[DFT (r2SCAN)] orthorhombic Al5Co6Mn (Cmmm): rigidity modulus = 114 GPa, Young's modulus (Y) = 282 GPa, Poisson's ratio = 0.24, crystal density = 6.58 g/cm3, bulk modulus (K) = 178 GPa, Ranganathan–Ostoja-Starzewski anisotropy index = 0.98
[DFT (r2SCAN)] cubic Nb3MgSr4O12 (Im-3m): rigidity modulus = 92.9 GPa, Young's modulus (Y) = 234 GPa, Poisson's ratio = 0.26, crystal density = 5.42 g/cm3, bulk modulus (K) = 163 GPa, Ranganathan–Ostoja-Starzewski anisotropy index = 0.09
[DFT (r2SCAN)] skutterudite Ge3Ir2S3: rigidity modulus = 87.3 GPa, Young's modulus (Y) = 215 GPa, Poisson's ratio = 0.23, crystal density = 8.01 g/cm3, bulk modulus (K) = 134 GPa, Ranganathan–Ostoja-Starzewski anisotropy index = 0.03 [experimental value: IrGe1.5S1.5 (alloy, skutterudite-type): density = 8.12 g/cm³ (298 K, X-ray diffraction)]
[DFT (r2SCAN)] monoclinic PtFe3As8 (P2/m): rigidity modulus = 79.3 GPa, Young's modulus (Y) = 192 GPa, Poisson's ratio = 0.21, crystal density = 8.09 g/cm3, bulk modulus (K) = 94.4 GPa, Ranganathan–Ostoja-Starzewski anisotropy index = 2.8
[DFT (r2SCAN)] orthorhombic Au3Cu2Pd3 (Immm): rigidity modulus = 50.2 GPa, Young's modulus (Y) = 137 GPa, Poisson's ratio = 0.36, crystal density = 14.4 g/cm3, bulk modulus (K) = 168 GPa, Ranganathan–Ostoja-Starzewski anisotropy index = 1.1
[DFT (r2SCAN)] orthorhombic Pt2Y2Si3 (Cmcm): rigidity modulus = 82.5 GPa, Young's modulus (Y) = 207 GPa, Poisson's ratio = 0.26, crystal density = 8.62 g/cm3, bulk modulus (K) = 140 GPa, Ranganathan–Ostoja-Starzewski anisotropy index = 0.08
[DFT (r2SCAN)] hexagonal Sn5Ti6: rigidity modulus = 62.4 GPa, Young's modulus (Y) = 158 GPa, Poisson's ratio = 0.26, crystal density = 6.90 g/cm3, bulk modulus (K) = 111 GPa, Ranganathan–Ostoja-Starzewski anisotropy index = 0.12
[r²SCAN+rVV10] monoclinic MnN2O2 (P2_1/m): rigidity modulus = 17.7 GPa, Young's modulus (Y) = 43.5 GPa, Poisson's ratio = 0.23, crystal density = 2.47 g/cm3, bulk modulus (K) = 7.7 GPa, Ranganathan–Ostoja-Starzewski anisotropy index = 77
[r²SCAN+U+rVV10] AgCoF6 (P-1): rigidity modulus = 20.8 GPa, Young's modulus (Y) = 52.7 GPa, Poisson's ratio = 0.27, crystal density = 4.65 g/cm3, bulk modulus (K) = 35.1 GPa, Ranganathan–Ostoja-Starzewski anisotropy index = 4.9
[r²SCAN+rVV10] monoclinic LaSbS3 (P2_1/c): rigidity modulus = 17.2 GPa, Young's modulus (Y) = 43.3 GPa, Poisson's ratio = 0.26, crystal density = 4.61 g/cm3, bulk modulus (K) = 27.0 GPa, Ranganathan–Ostoja-Starzewski anisotropy index = 1.0
[DFT (r2SCAN)] tetragonal Rh2CoFe5 (I4/mmm): rigidity modulus = 111 GPa, Young's modulus (Y) = 281 GPa, Poisson's ratio = 0.27, crystal density = 9.05 g/cm3, bulk modulus (K) = 207 GPa, Ranganathan–Ostoja-Starzewski anisotropy index = 0.22
[DFT (r2SCAN)] tetragonal ordered NiIn0.5Al0.5 (P4/mmm): rigidity modulus = 62.3 GPa, Young's modulus (Y) = 165 GPa, Poisson's ratio = 0.32, crystal density = 8.01 g/cm3, bulk modulus (K) = 152 GPa, Ranganathan–Ostoja-Starzewski anisotropy index = 0.90
[DFT (r2SCAN)] rhombohedral VCu3Te3Se (R3m): rigidity modulus = 21.7 GPa, Young's modulus (Y) = 54.1 GPa, Poisson's ratio = 0.25, crystal density = 5.90 g/cm3, bulk modulus (K) = 35.4 GPa, Ranganathan–Ostoja-Starzewski anisotropy index = 0.04
[DFT (r2SCAN)] tetragonal AlCo2Ta2 (P4/mbm): rigidity modulus = 99.2 GPa, Young's modulus (Y) = 255 GPa, Poisson's ratio = 0.29, crystal density = 11.7 g/cm3, bulk modulus (K) = 199 GPa, Ranganathan–Ostoja-Starzewski anisotropy index = 0.22
[DFT (r2SCAN)] tetragonal Al8IrHf2 (P4/mmm): rigidity modulus = 74.7 GPa, Young's modulus (Y) = 186 GPa, Poisson's ratio = 0.25, crystal density = 6.87 g/cm3, bulk modulus (K) = 123 GPa, Ranganathan–Ostoja-Starzewski anisotropy index = 0.06
[DFT (r2SCAN)] cubic ZnPtTi6 (Pm-3): rigidity modulus = 58.4 GPa, Young's modulus (Y) = 154 GPa, Poisson's ratio = 0.31, crystal density = 7.11 g/cm3, bulk modulus (K) = 138 GPa, Ranganathan–Ostoja-Starzewski anisotropy index = 0.19